Simulation summary

EtCOOH adsorbed on amorphous SiO2 with 4.1 Si-CH3 per nm² (adsorbed as the whole molecule, 0.69 per square nanometre) was studied in r2SCAN+rVV10 (remark: one small patch, and a learned potential made the glass; at best metastable, as a reacted form is lower in r2SCAN+rVV10), where its deformation energy of the substrate equals 0.07 eV, its ΔE_def of the adsorbate equals 0.05 eV, its adsorbate-surface interaction energy relative to the deformed fragments equals -0.75 eV and its E_c^nl contribution to E_ads equals -0.46 eV.